Crystal  Space group  Case  Functional  Remark  Result
HLiO  -  neutral V$_{H}$ in a sheet, 24-atom cell  HSE03  doubtful  ionization potential (IP) 6.52 eV
AlGaScTa  Pmm2  -  PBEsol  -  DOS within ~0.2 eV of E$_{F}$ 0.643 states/eV per atom; Fermi-surface average of v$_{F}$ 3.901 10⁵ m/s; Voigt–Reuss–Hill shear modulus 66.34 GPa; VRH-averaged elastic modulus E 167.8 GPa; Voigt-Reuss-Hill Poisson ratio ν$_{VRH}$ 0.264; polycrystalline longitudinal sound velocity 5.139 km s⁻¹
CdS$_{2}$SeZn$_{2}$(1 0 0)  I$\bar{4}$m2  5.9 Å film  r2SCAN  -  γ$_{surf}$ 0.50 J m-2
Ge$_{2}$PbSn$_{3}$(0 1 0)  Imm2  20.1 Å film  PET-OMAD-S (machine-learned potential)  -  γ$_{surf}$ 0.73 J m-2